First-principles data

GGA-PBE gives a neutral Pt-on-Pd antisite in L10 PtPd in P4/mmm (under -0.75% of biaxial strain in the (001) plane, 32-atom cell) (remark: doubtful) a DOS near EF (about ±0.4 eV) of 1.554 states/eV per atom.
r2SCAN+rVV10 predicts that a substitutional Pb impurity at the Hg site (Pb_Hg) in Mg2Hg in Pnma, #62 (1-in-8 replacement) has a DOS near EF (about ±0.4 eV) of 0.324 states/eV per atom.
GGA-PBE predicts that tin antimonide in P63/mmc, #194 has a DOS near EF (about ±0.4 eV) of 0.475 states/eV per atom.
revPBE gives a neutral O interstitial in tetragonal WSi2 in I4/mmm (under -2.4% of biaxial strain in the (001) plane, 27-atom cell) a DOS near EF (about ±0.4 eV) of 0.203 states/eV per atom.
GGA-PBEsol gives a neutral Ti interstitial in 1T-TiS2 in P-3m1 (27-atom cell) a DOS near EF (about ±0.4 eV) of 0.430 states/eV per atom.
r²SCAN gives MnCo2Ni in Pmm2 a DOS near EF (about ±0.4 eV) of 0.814 states/eV per atom, a spin polarization around the Fermi energy of -57.87 % and a maximum spin magnetic moment on a single atom of 3.382 μ_B.
GGA-PBEsol gives Heusler Co2MnGa a DOS near EF (about ±0.4 eV) of 0.763 states/eV per atom, a spin polarization around the Fermi energy of 52.81 % and a maximum spin magnetic moment on a single atom of 2.601 μ_B. When it is measured, the ordered moment is 3 μB (L21, for Mn).
AM05 gives a neutral Ge vacancy (V_Ge) in Si4Ge3C in P-43m, #215 (supercell of 32 atoms) a DOS near EF (about ±0.4 eV) of 0.252 states/eV per atom.
r²SCAN predicts that Ni substituting for Co in CsCo2As2 in I4/mmm (1 in 10) has a DOS near EF (about ±0.4 eV) of 0.592 states/eV per atom.
GGA-PBE predicts that a neutral N interstitial in AlB2-type NbB2 in P6/mmm (24-atom cell) has a DOS near EF (about ±0.4 eV) of 0.307 states/eV per atom.
LAK gives a neutral Nb vacancy (V_Nb) in NbMoAlC in P-6m2, #187 (supercell of 32 atoms) a DOS near EF (about ±0.4 eV) of 0.443 states/eV per atom.
r²SCAN predicts that a neutral Al vacancy in Ti2AlN3 in P-1 (36-atom cell) has a DOS near EF (about ±0.4 eV) of 0.230 states/eV per atom.
GGA-PBEsol gives TiV3O8 in C2/m, #12 a DOS near EF (about ±0.4 eV) of 0.504 states/eV per atom, a spin polarization around the Fermi energy of 78.74 % and a maximum spin magnetic moment on a single atom of 0.769 μ_B.
r2SCAN+rVV10 predicts that cubic Laves phase NbCr2 (remark: doubtful) has a DOS near EF (about ±0.4 eV) of 0.918 states/eV per atom.
MS2 gives neutral Sc on the In site (Sc_In) in Sc2Ni2In in P4/mbm, #127 (supercell of 30 atoms) (remark: doubtful: the average over energy may be far from the value at the Fermi level itself, and can even change the other way) a DOS near EF (about ±0.4 eV) of 0.698 states/eV per atom.
r²SCAN predicts that ScNbSi2 in Pmc21 has a DOS near EF (about ±0.4 eV) of 0.302 states/eV per atom.
GGA-PBEsol predicts that Ti3Ta2Ru5 in P2/m, #10 has a DOS near EF (about ±0.4 eV) of 0.895 states/eV per atom.
DFT-LDA predicts that cubic Laves phase Au2Bi has a DOS near EF (about ±0.4 eV) of 0.255 states/eV per atom.
r²SCAN predicts that a neutral Mo interstitial in MoReS2Se2 in P1 (24-atom cell) (remark: doubtful: the cells may differ in a second way, such as a distortion that only some of them made, so their differences needn't come from the stated change) has a DOS near EF (about ±0.4 eV) of 0.419 states/eV per atom.
SCAN gives monoclinic molybdenum ditelluride a DOS near EF (about ±0.4 eV) of 0.291 states/eV per atom.
MS2 predicts that a neutral Si-on-Li antisite (11-fold site) in Li2Si in R-3m (24-atom cell) has a DOS near EF (about ±0.4 eV) of 0.224 states/eV per atom.
AM05 predicts that Ge7Si in R3 (remark: doubtful) has a DOS near EF (about ±0.4 eV) of 0.190 states/eV per atom.
r2SCAN+D3(BJ) gives Ni3Sn-type Mg0.75Cd0.25 (remark: doubtful) a DOS near EF (about ±0.4 eV) of 0.300 states/eV per atom.
r²SCAN gives Sn2Si4C3Ge3 in Pmm2, #25 a DOS near EF (about ±0.4 eV) of 0.045 states/eV per atom.
GGA-PBE gives Ti2NbTa2C5 in R3m, #160 a DOS near EF (about ±0.4 eV) of 0.301 states/eV per atom.
DFT-LDA predicts that a substitutional Zn impurity at the Si site (Zn_Si) (next to 1 Ge, 4 Mo, 4 Si and 1 Ta) in TaMoGeSi3 in P4mm, #99 (16.7% Zn substitution) has a DOS near EF (about ±0.4 eV) of 0.393 states/eV per atom.
GGA-PBEsol predicts that hexagonal Pd2Ge in P-62m, #189 has a DOS near EF (about ±0.4 eV) of 0.229 states/eV per atom.
r²SCAN gives a substitutional Ta impurity at the vanadium site (Ta_V) in VCrCSi in R3m, #160 (14.3% Ta substitution) a DOS near EF (about ±0.4 eV) of 0.571 states/eV per atom, a spin polarization around the Fermi energy of 3.33 %, a total magnetic moment per cell of 17.17 μ_B and a maximum spin magnetic moment on a single atom of 2.718 μ_B.
GGA-PBEsol predicts that Os in P63/mmc has a DOS near EF (about ±0.4 eV) of 0.605 states/eV per atom, a Drude ħω_p (rms average over x, y and z) of 8.556 eV, an unscreened plasma energy in the basal plane of 8.056 eV, an intraband plasma energy for polarisation parallel to the c axis of 9.478 eV, a ⟨ρλ⟩ (orientational average) of 5.510 10⁻¹⁶ Ω m² and a ρλ figure of merit for basal-plane transport of 6.395 10⁻¹⁶ Ω m².
TPSS predicts that a substitutional Na impurity at the Ca site (Na_Ca) in CaHgGeSb2 in P-6m2, #187 (1-in-6 replacement) has a DOS near EF (about ±0.4 eV) of 0.484 states/eV per atom.
rVV10 gives B substituting for N (next to 3 Hf and 3 Zr) in Hf2Zr2TiN5 in R-3m (6.67% B) a DOS near EF (about ±0.4 eV) of 0.331 states/eV per atom.
DFT-LDA gives a neutral Mn vacancy (V_Mn) in SrMn2P2 in P-3m1, #164 (supercell of 30 atoms) a DOS near EF (about ±0.4 eV) of 0.889 states/eV per atom, a spin polarization around the Fermi energy of -13.14 %, a total magnetic moment per cell of 16.01 μ_B and a maximum spin magnetic moment on a single atom of 1.600 μ_B.